Compound	Space group	System	Theory	Remark	Result
SiMe3(NHSiMe3) adsorbed on Si0.5Ge0.5(100), with OH on each dimer's Si and H on its Ge, on alternate sides of the row	-	molecular adsorption, coverage 0.82 nm⁻²	rev-vdW-DF2//r²SCAN+rVV10	not checked against measurements; one random arrangement of the alloy	binding energy to the surface (negative if bound) -0.79 eV
C	Fd-3m	Be on C's site next to O on C's site, net spin 1 μB at charge -1 and 0 μB at charge -2	r²SCAN	this method missed its lab check	ε(2-/-) − E<sub>v</sub> 4.04 eV; E<sub>c</sub> − ε(2-/-) 0.32 eV
an O vacancy in amorphous InGaZnO4 (cooled at 270 K/ps)	-	168-atom sample no. 8	HISS + transition-state theory with r²SCAN prefactors	a learned potential made the glass; not checked against measurements; corrected for the glass's own relaxation	base-10 logarithm of the diffusivity prefactor D<sub>0</sub> in cm²/s in the +2 charge state, 100–400 °C -1.7
SiO<sub>2</sub>/Si<sub>3</sub>N<sub>4</sub>	-	added Se atom (bonded to 2 Si at 2.09 to 2.24 Å with an angle of 96°; 4.2 Å into the amorphous Si3N4 from the interface) at an N dangling bond (backed by two Si) with Se in place of the N (charge 0; 4.2 Å into the amorphous Si3N4 from the interface) in a stack	PBEsol ΔSCF on HSE06 geometries	atoms' shifts narrowly missed their lab check; one small model of the interface	solid-minus-gas difference in selenium 3d binding energy, taken from the top of the valence band of amorphous Si<sub>3</sub>N<sub>4</sub> for the solid and from the vacuum level for H<sub>2</sub>Se gas -8.55 eV
ordered Hf<sub>0.5</sub>Zr<sub>0.5</sub>O<sub>2</sub>	#7	Hf-site Y, polar orthorhombic phase, Hf and Zr in alternate (001) planes, charge 0, spin 1/2, about C1 symmetry, nucleus: Zr with 7 O at 2.05 to 2.23 Å, 3.16 Å from the atom with the most spin	r²SCAN on HSE06 geometries	a lower, rearranged state exists; the defect's images may have set the spin's place; the isotropic part lacks core polarization; in a test radical the isotropic part was over 25% off the all-electron value	axial hyperfine parameter b of ⁹¹Zr (defined by A∥ = a + 2b) -0.41 MHz
CuAu-I ordered In<sub>0.5</sub>Ga<sub>0.5</sub>As	#115	Ga-site Ta, alloy with ordered site occupancies, energetically preferred defect structure taken separately for each charge	DD-r²SCAN	not checked against measurements	relaxation volume for q = +2, E<sub>F</sub> at the VBM 12.0 Å3; trace of the relaxation volume tensor for q = +2, E<sub>F</sub> at the CBM 43.9 Å3; biaxial strain coefficient of the formation energy ((001) plane, tensile strain positive) in charge state +2, Fermi energy at the valence-band maximum -129 meV/%; change in formation energy per unit tensile strain under uniaxial stress along [100] of the tetragonal cell, charge state +2, Fermi level at the valence band maximum -63 meV/%
ordered In<sub>0.5</sub>Al<sub>0.5</sub>P	#115	In-site Cr	DD-RSH-CAM	less sure for a partly filled d or f shell; this method missed its lab check	ε(-/0) − E<sub>v</sub> 0.79 eV; E<sub>c</sub> − ε(-/0) 1.58 eV
cobalt	#194	F bound to a monovacancy, ferromagnetic host, fluorine adjacent to 9 cobalt atoms, counting the energy to form the vacancy, supplied by HF giving off H<sub>2</sub>	r²SCAN on rescaled RPBE geometries	not checked against measurements; this functional tends to overestimate metals' moments	heat of solution without zero-point correction 2.86 eV; solution energy including RPBE zero-point energy 2.77 eV
alpha-quartz SiO2	P3221	B on Si's site next to interstitial K, charge +1, spin 1/2, about C1 symmetry, nucleus: Si with 4 O at 1.59 to 1.65 Å, 1.65 Å from the atom with the most spin	HSE06	the isotropic part lacks core polarization	²⁹Si isotropic hyperfine coupling constant 35.4 MHz; anisotropic ²⁹Si hyperfine constant b (A∥ = a + 2b) -0.89 MHz
dissociative electron ionisation of an isolated NbCl<sub>5</sub>(NH<sub>3</sub>) molecule giving neutral NbCl<sub>4</sub>(NH<sub>3</sub>), Cl⁺ and 2 outgoing electrons	-	-	CCSD(T)//ωB97X-D3(BJ)	not checked against measurements	thermodynamic threshold energy at 0 K 15.88 eV
reaction CrO<sub>2</sub>Cl<sub>2</sub> + CH<sub>3</sub>CH(CH<sub>3</sub>)OH → CrO<sub>2</sub>(CH<sub>3</sub>CH(CH<sub>3</sub>)O)Cl + HCl in the gas phase	-	-	transition-state theory with Eckart tunneling on PBE0-D3(BJ)//ωB97X-D3(BJ)	the same calculation in ωB97M-V missed its lab check on rates	log10 k<sub>HPL</sub> at 100 °C (k in cm³/molecule/s) -21.6; log10 k<sub>HPL</sub> at 200 °C (k in cm³/molecule/s) -20.3; log10 k<sub>HPL</sub> at 300 °C (k in cm³/molecule/s) -19.5; log10 k<sub>HPL</sub> at 400 °C (k in cm³/molecule/s) -18.8
α-AlF<sub>3</sub> (01-12) surface with one additional AlF<sub>3</sub> unit on it	-	ligand transfer F* + Sn(acac)2 → acac* + SnF(acac), which hands acac to the added Al atom (originally bonded to 5 F), surface unit cell of 1.92 nm²	HSE06-D3(BJ)//r²SCAN+rVV10	not checked against measurements; the product has a lower form	ΔE from the most strongly bound state found to the isolated products 2.47 eV
B4 zinc oxide	-	Zn-site Li complexed with Zn-site Ag, charge 0, spin 1, about Cs symmetry, nucleus: Ag with 4 O at 2.10 to 2.12 Å, part of the defect and with the most spin	r²SCAN on HSE06 geometries	transition-metal guests' couplings missed their lab check; the orbital term is left out, and may be large	a<sub>iso</sub>(¹⁰⁷Ag) 68.9 MHz; anisotropic ¹⁰⁷Ag hyperfine constant b (A<sub>∥</sub> = a + 2b) -7.71 MHz
monoclinic hafnium oxide	#14	Cu in an interstitial position complexed with O-site S, charge 0, spin 1/2, on the O site with 3 Hf at a mean 2.08 Å, about C1 symmetry, nucleus: Hf with 7 O at 2.03 to 2.29 Å, 4.4 Å from the atom with the most spin	PBEsol on HSE06 geometries	hardly checked against measurements for such a metal; this charge is never the stable one; the orbital term is left out, and may be large; the isotropic part lacks core polarization	A<sub>iso</sub>(¹⁷⁷Hf) 47.8 MHz; ¹⁷⁷Hf dipolar HFC A<sub>dip</sub> (A∥ = A<sub>iso</sub> + 2A_dip) 1.35 MHz
alpha-bismuth telluride	-	Bi-site Zn	DD-RSH-CAM	this method missed its lab check	most positive stable charge state 0.00 e; lower limit of the stable charge states -1 e
MoP	P-6m2	free-standing 1.11 nm thick (0001) film, 7 atomic layers, both faces Mo-terminated, with 5.5 Cl atoms/nm² adsorbed in an ordered layer on the top face	PBEsol + non-self-consistent spin-orbit coupling on rescaled r²SCAN geometries	-	DOS at E<sub>F</sub> per conductor atom 0.942 states/(eV atom)
reaction Ni(dmap)2* → Ni(CH3N(CH3)CH2C(CH3)O)(dmap)* + H* on Al/Ni-terminated NiAl(110) precovered with 1.2 dmap per nm²	-	1.64 nm² cell, dmap: 1-dimethylamino-2-propoxide	rev-vdW-DF2	this method missed its lab check on clean surfaces' barriers; the layer has a lower arrangement that the search missed; the search may have missed a lower arrangement of the layer; any barrier to entering the layer is left out	transition-state energy relative to the gas-phase reactant -0.18 eV
nitrided SiO<sub>2</sub>/Si<sub>0.75</sub>Ge<sub>0.25</sub>(110) (strained to Si)	-	Si atom (bonded to 1 O at 1.64 Å and 3 Si at 2.35 to 2.37 Å; bonded to the added O; 1.1 Å into the Si0.75Ge0.25 from the interface) at an N dangling bond (backed by two Si) with O in place of the N (charge 0; 0.1 Å into the amorphous SiO2 from the interface) in a stack	r²SCAN ΔSCF on HSE06 geometries	atoms' shifts narrowly missed their lab check; one small model of the interface; the frozen core made Si's shifts 12% too large in test molecules	Si 2p core-level shift relative to the same atom in the defect-free structure 0.45 eV
silicon-I	-	Co in an interstitial position complexed with a substitutional Zn atom, charge -1, spin 1, about C3v symmetry, nucleus: Si with 4 Si at 2.36 to 2.39 Å and 1 Co at 2.78 Å, 2.78 Å from the atom with the most spin, mean of 3 alike	r²SCAN on HSE06 geometries	the isotropic part lacks core polarization	²⁹Si isotropic hyperfine coupling constant -11.9 MHz; anisotropic ²⁹Si hyperfine constant b (A∥ = a + 2b) -0.80 MHz
rock-salt magnesium oxide	-	O-site F complexed with Mg-site Al, charge 0, atom: F with 5 Mg at 1.81 to 2.36 Å, part of the defect	r²SCAN ΔSCF	such values missed their lab check, which had only other elements	ΔE<sub>B</sub>(F 1s) relative to F_O (q = +1) -2.40 eV; initial-state component of the F 1s XPS chemical shift, referenced to fluorine substituting for oxygen in the +1 charge state -2.28 eV; final-state contribution to the F 1s core-level shift relative to F on the O site in charge state +1 -0.12 eV
unsupported (10-10) film of hexagonal (P-3m1) La<sub>2</sub>O<sub>3</sub>, 4 cation layers thick	-	3.9 × 3.9 × 6.1 Å cell setting, 2×1 lateral supercell, uptake of 2 H<sub>2</sub>O per 48 Å² of each surface	one-shot HSE06 on r²SCAN+rVV10 orbitals and geometries	the same calculation in r2SCAN+rVV10 missed its lab check; the bare film is only metastable	ΔE<sub>ads</sub> per H<sub>2</sub>O vs. the bare slab (exothermic if negative) -2.074 eV
aqueous conversion of [Cu(C8H4O4)(H2O)5] (octahedral, doublet, ligand bound by 1 carboxyl O) to [Cu(C8H4O4)(H2O)2] (square planar, doublet, ligand bound by 2 carboxyl O)	-	balanced by liquid water; ligand, in any protonation state: phthalate	LC-ωPBE-D3(BJ)/SMD//B3LYP-D4 with no outer waters	not checked against measurements	ΔG⦵ at 25 °C -23.6 kJ/mol
the gas-phase oxidative addition Pt(CH3)2(cod) + PH3 → PtH(CH3)2(PH2)(cod)	-	cod: 1,5-cyclooctadiene	transition-state theory with Eckart tunneling on ωB97M-V//ωB97X-D3(BJ)	this method missed its lab check on rates; may be far slower at low pressure	log10 of the per-collision reaction probability at 100 °C in the high-pressure limit -18.2; log10 of the per-collision reaction probability at 200 °C in the high-pressure limit -15.5; log10 of the per-collision reaction probability at 300 °C in the high-pressure limit -13.6; log10 of the per-collision reaction probability at 400 °C in the high-pressure limit -12.3
amorphous form of Ga<sub>2</sub>O<sub>3</sub>	-	O atom (bonded to 3 Ga; 3.86 Å from the defect) at interstitial H (charge -1; as a hydroxyl; nearest metals Ga at 2.4 Å, Ga at 2.5 Å, Ga at 2.8 Å, Ga at 3.0 Å and Ga at 3.0 Å)	r²SCAN	such values missed their lab check; a learned potential made the glass; metals trap two of the electrons; includes a lasting rearrangement of the glass	C_Q(¹⁷O) 6.03 MHz; electric-field-gradient (EFG) asymmetry η 0.32
Mo(C<sub>6</sub>H<sub>6</sub>)* + O* ⟶ Mo* + cyclo[CH(O)CHCHCHCHCH]* over Mo(110)	-	-	harmonic transition-state theory on r²SCAN+rVV10//rev-vdW-DF2	the same calculation in rev-vdW-DF2 missed its lab check on barriers; an adsorbate's ring lies on the surface, and has nearly left its metal; only an estimate, as no saddle converged	base-10 logarithm of the per-site forward rate constant in s⁻¹ at 200 °C and unit coverages -9.1; base-10 logarithm of the per-site forward rate constant in s⁻¹ at 300 °C and unit coverages -5.3; base-10 logarithm of the per-site forward rate constant in s⁻¹ at 400 °C and unit coverages -2.6
cobalt aluminide	#221	[001] shear on (110) at fixed hydrostatic p = 8 GPa, other σ<sub>ij</sub> relaxed, σ and ε taken with respect to the unsheared state at p	RPBE	not checked against measurements	τ<sub>ideal</sub> (true shear stress, first peak) 23.6 GPa; engineering shear strain γ at the ideal shear strength 28 %
wurtzite aluminum nitride	-	Al vacancy complexed with N-site S, charge -1, spin 1/2, about C1 symmetry, nucleus: Al with 4 N at 1.87 to 1.89 Å, 1.89 Å from the atom with the most spin	r²SCAN on HSE06 geometries	the isotropic part lacks core polarization	²⁷Al isotropic hyperfine coupling constant -26.4 MHz; ²⁷Al dipolar hyperfine coupling b (A<sub>∥</sub> = a<sub>iso</sub> + 2b) 1.07 MHz
SiO<sub>2</sub> layer on the 4H-SiC(1-100) surface	-	C atom (bonded to 1 O at 1.44 Å and 3 Si at 1.90 to 1.93 Å; 2.5 Å from the defect's centre; 0.1 Å into the 4H-SiC from the interface) at interstitial H (charge +1; 2.1 Å into the 4H-SiC from the interface) in a stack	PBEsol ΔSCF on HSE06 geometries	atoms' shifts narrowly missed their lab check; one small model of the interface	E<sub>B</sub>(C 1s) − ⟨E<sub>B</sub>⟩(C 1s inside defect-free 4H-SiC) 2.52 eV; carbon 1s chemical shift excluding final-state screening, referred to the average photoemission line inside the defect-free SiC (4H polytype) 2.30 eV; final-state contribution to the C 1s core-level shift relative to the mean line inside defect-free 4H-SiC 0.22 eV
a free-standing (-111) film of 6 cation layers cut from monoclinic (P21/c) HfO2	-	with 2 H2O taken up on each face, doped with 1 Si for Hf per 44 Å² cell, dopants in the outermost cation layer	r²SCAN+rVV10	this method missed its lab check; includes a lasting rearrangement of the host	segregation energy E<sub>seg</sub> with respect to the middle of the film (negative values favor segregation) -1.315 eV per Si
tungsten carbide	#187	C-site Pd, chemical potentials bounded by the elemental phases or spontaneous vacancy formation, competing compounds not considered	r²SCAN	not checked against measurements	defect formation energy of dissolved Pd, W-rich chemical potentials, bulk Pd reference 7.56 eV; defect formation energy of dissolved Pd, C-rich chemical potentials, bulk Pd reference 8.02 eV
Ge(100)-(2×1), with one OH and one H on each dimer, and every OH on the same side of the row	-	band of the Hf-O stretch of OH bonded to Ge and Hf (mixed with the antisymmetric Hf-Cl stretch of Cl bonded to Hf; one mode per cell) at the reacting site after the step O-H* + HfCl4 → O-HfCl3* + HCl, 1.3 nm² cell	r²SCAN+rVV10	the product may have lower forms	avg. bond length (stretching bonds) 2.210 angstrom; Cartesian harmonic force constant k coupling the two atoms along their bond 4.4 eV/Å²; relative weight of the specified vibration in the band 57 %
Rh(hfac)(CO)2 adsorbed on Rh(111) precovered with 7.6 H per nm²	-	1.57 nm² cell, hfac: hexafluoroacetylacetonate	rev-vdW-DF2	-	shortest adsorbate-surface Rh-Rh bond length 2.49 angstrom; closest C(ads)–Rh(surf) contact 1.98 angstrom; closest O(ads)–Rh(surf) contact 2.32 angstrom; d<sub>max</sub>(Rh-C) within the adsorbate 2.03 angstrom; d<sub>max</sub>(C-O) within the adsorbate 1.35 angstrom; d<sub>max</sub>(Rh-O) within the adsorbate 2.16 angstrom